HfPdNi2Ge2 (space group P4mm), +3% biaxial strain in the (001) plane / PBEsol / resistivity from phonons at 300 K (in the basal plane): 54.43 μΩ cm / resistivity from phonons at 300 K (along c): 86.06 μΩ cm / electron-phonon coupling constant λ: 0.896 / electrons' mean free path at 300 K: 2.003 nm
PtAlSn (space group F-43m) / HSE06 / formation energy: -0.78 eV per atom
Sr3SSe2 (space group P-3m1) / PBEsol / long-wavelength refractive index (mean over directions): 2.285 / birefringence (extraordinary less ordinary index): -0.004
In3AsS3 (space group Cm), +3% uniaxial strain along [001] / RS-DDH / calculated smallest direct gap: 1.196 eV
Ag2PbZrS2Se2 (space group C2) / WC (remark: doubtful: it includes the strain energy of another functional's geometry) / formation energy: -0.58 eV per atom
MgZr4Ag (space group P4/mmm), on the lattice of MgZr4Cu / PBEsol / resistivity at 300 K: 60.6 μΩ cm
Y2ScPt6Pd3 (space group C2/m), +1.5% biaxial strain in the (010) plane, other dimensions held / PBEsol / lowest optical phonon at the zone centre (negative if imaginary): 68.39 cm⁻¹
Ba2NF (space group R-3m), +0.8% biaxial strain in the (0001) plane / vdW-DF2 / volume: 24.7 Å³ per atom
ScInS2 (space group R-3m) / PBEsol / formation energy: -1.35 eV per atom
TiHfMoC3 (space group Imm2) / PET-OMAD-S (machine-learned potential) / shear modulus (Hill average): 150.3 GPa / Young's modulus (Hill average): 377.9 GPa / Poisson's ratio (Hill average): 0.257 / longitudinal speed of sound in a polycrystal: 7.047 km/s / transverse speed of sound in a polycrystal: 4.028 km/s / elastic Debye temperature: 604.6 K
TiMo3S4Te4 (space group P3m1), +1% uniaxial strain along [11-20] / optB88-vdW / density of states within about 0.4 eV of the Fermi level: 0.373 states/eV per atom
HgCd2STe2 (space group C2) / TASK / hole mass (harmonic mean over directions): 0.476 m_e